Task: estimate the r2SCAN+rVV10 result for monoclinic SbSe₆Te₂ in C2/m.
Answer: elastic constant C11 40.9 GPa, elastic constant C12 22.8 GPa, elastic constant C13 27.0 GPa, elastic constant C22 82.7 GPa, elastic constant C23 20.8 GPa and elastic constant C33 50.0 GPa

Task: estimate the r2SCAN+U result for triclinic O₁₀TlV₄ in P-1.
Answer: elastic constant C11 162 GPa, elastic constant C12 89.5 GPa, elastic constant C13 34.2 GPa, elastic constant C22 224 GPa, elastic constant C23 39.0 GPa and elastic constant C33 47.3 GPa

Q: What does r2SCAN meta-GGA give for monoclinic B₃Ir₂Mg₄ in C2/m?
A: The elastic constant C11 is 184 GPa, the elastic constant C12 is 54.2 GPa, the elastic constant C13 is 106 GPa, the elastic constant C22 is 273 GPa, the elastic constant C23 is 96.8 GPa and the elastic constant C33 is 281 GPa.

Q: What does r2SCAN meta-GGA give for KPd2F5 in Pnma?
A: The elastic constant C44 is 25.4 GPa, the elastic constant C55 is 7.0 GPa and the elastic constant C66 is 11.0 GPa.

Q: What does r2SCAN meta-GGA give for orthorhombic CuSiTa in Pnma?
A: The elastic constant C44 is 124 GPa, the elastic constant C55 is 106 GPa and the elastic constant C66 is 134 GPa.

Task: estimate the r2SCAN+rVV10 result for orthorhombic Cd₂Se₃Zn in Imm2.
Answer: elastic constant C44 26.6 GPa, elastic constant C55 26.1 GPa and elastic constant C66 10.2 GPa

Q: What does r2SCAN meta-GGA give for full-Heusler Ru₂SiV?
A: The elastic constant C11 is 487 GPa, the elastic constant C12 is 168 GPa and the elastic constant C44 is 143 GPa.

Task: estimate the r2SCAN+rVV10 result for NiSc7I12 in R-3.
Answer: elastic constant C11 49.4 GPa, elastic constant C12 12.7 GPa, elastic constant C13 11.0 GPa, elastic constant C33 53.4 GPa, elastic constant C44 15.7 GPa and elastic constant C14 -1.2 GPa

Q: What does r2SCAN meta-GGA give for MnAgAl2 in P4/mmm?
A: The elastic constant C11 is 216 GPa, the elastic constant C12 is 34.3 GPa, the elastic constant C13 is 82.4 GPa, the elastic constant C33 is 135 GPa, the elastic constant C44 is 69.3 GPa and the elastic constant C66 is 63.7 GPa.

Q: What does r2SCAN meta-GGA give for TaPdPt in Ama2?
A: The elastic constant C11 is 391 GPa, the elastic constant C12 is 150 GPa, the elastic constant C13 is 149 GPa, the elastic constant C22 is 419 GPa, the elastic constant C23 is 177 GPa and the elastic constant C33 is 413 GPa.

Q: What does r2SCAN meta-GGA give for hexagonal Co₆CuP₄ in P-6m2?
A: The elastic constant C11 is 384 GPa, the elastic constant C12 is 155 GPa, the elastic constant C13 is 163 GPa, the elastic constant C33 is 318 GPa and the elastic constant C44 is 91.0 GPa.

Task: estimate the r2SCAN meta-GGA result for orthorhombic Co₂Cr in Cmcm.
Answer: elastic constant C44 67.4 GPa, elastic constant C55 106 GPa and elastic constant C66 115 GPa

Q: What does r2SCAN meta-GGA give for Sr2InRuO6 in C2/m?
A: The elastic constant C44 is 37.5 GPa, the elastic constant C55 is 81.2 GPa, the elastic constant C66 is 37.5 GPa, the elastic constant C15 is 1.7 GPa, the elastic constant C25 is -14.1 GPa and the elastic constant C35 is -12.5 GPa.

Task: estimate the r2SCAN meta-GGA result for monoclinic Ag₂Sr₃Zn₄ in C2/m.
Answer: elastic constant C11 56.0 GPa, elastic constant C12 37.0 GPa, elastic constant C13 24.2 GPa, elastic constant C22 67.6 GPa, elastic constant C23 38.2 GPa and elastic constant C33 57.6 GPa

Q: What does r2SCAN meta-GGA give for monoclinic Co₄Ga₂Zr₃ in C2/m?
A: The elastic constant C46 is 2.8 GPa.

Q: What does r2SCAN meta-GGA give for orthorhombic B₅IMg₈N₁₀ in Imma?
A: The elastic constant C11 is 200 GPa, the elastic constant C12 is 55.0 GPa, the elastic constant C13 is 59.2 GPa, the elastic constant C22 is 108 GPa, the elastic constant C23 is 46.2 GPa and the elastic constant C33 is 129 GPa.

Task: estimate the r2SCAN meta-GGA result for orthorhombic HfPRh in Pnma.
Answer: elastic constant C44 118 GPa, elastic constant C55 122 GPa and elastic constant C66 130 GPa

Task: estimate the r2SCAN meta-GGA result for BiTeO4 in Cc.
Answer: elastic constant C11 146 GPa, elastic constant C12 33.8 GPa, elastic constant C13 80.9 GPa, elastic constant C22 110 GPa, elastic constant C23 64.1 GPa and elastic constant C33 140 GPa

Q: What does r2SCAN+rVV10 give for monoclinic As₅GeLa₆ in C2/m?
A: The elastic constant C46 is 17.2 GPa.

Task: estimate the r2SCAN+rVV10 result for α-ZrP (Zr(HPO₄)₂·H₂O).
Answer: elastic constant C11 74.3 GPa, elastic constant C12 -12.1 GPa, elastic constant C13 14.5 GPa, elastic constant C22 66.6 GPa, elastic constant C23 16.8 GPa and elastic constant C33 36.9 GPa

Q: What does r2SCAN+rVV10 give for monoclinic AsBi₂NSr₆ in P2₁/c?
A: The elastic constant C46 is 2.5 GPa.

Task: estimate the r2SCAN meta-GGA result for enargite-type copper thiophosphate.
Answer: elastic constant C11 134 GPa, elastic constant C12 66.4 GPa, elastic constant C13 49.7 GPa, elastic constant C22 138 GPa, elastic constant C23 53.7 GPa and elastic constant C33 181 GPa

Q: What does r2SCAN meta-GGA give for monoclinic PdPtSn in P2₁/m?
A: The elastic constant C46 is 1.0 GPa.

Task: estimate the r2SCAN meta-GGA result for monoclinic Ag₅BiSe₅ in C2/m.
Answer: elastic constant C11 56.5 GPa, elastic constant C12 20.3 GPa, elastic constant C13 33.6 GPa, elastic constant C22 126 GPa, elastic constant C23 28.5 GPa and elastic constant C33 83.1 GPa